DFT results

Crystal; Symmetry; Theory; Remark; Result
GdScCu2O2Te2; P4mm, tetragonal; DFT (r2SCAN); -; "elastic stiffness constant C11 169.1 GPa; elastic stiffness constant C12 45.33 GPa; elastic stiffness constant C13 51.95 GPa; elastic stiffness constant C33 117.7 GPa; elastic stiffness constant C44 -1.42 GPa; highest spin moment of any atom 6.914 μB"
HfGa7; Fm-3m; PET-OMat-S (machine-learned potential); -; "elastic stiffness constant C11 92.64 GPa; elastic stiffness constant C12 100.0 GPa; elastic stiffness constant C44 7.07 GPa"
MnFePdGa; F-43m, cubic; DFT (r2SCAN); doubtful; "elastic stiffness constant C11 25.98 GPa; elastic stiffness constant C12 170.1 GPa; elastic stiffness constant C44 42.45 GPa"
NaIrS2; P3m1, trigonal; PET-OMat-S (machine-learned potential); doubtful: the cell is unstable against strain in DFT; "elastic stiffness constant C11 148.9 GPa; elastic stiffness constant C12 52.46 GPa; elastic stiffness constant C13 40.66 GPa; elastic stiffness constant C33 93.86 GPa; elastic stiffness constant C44 -10.12 GPa"